Calculated properties

compound & space group & case & theory & remark & formation enthalpy [eV] \\
\hline
Al3O14Si2Sr3Ta & No. 150 & neutral native oxygen interstitial, 46-atom cell, from the pure elements & LDA & doubtful: it includes the strain energy of another functional's geometry & 0.50 \\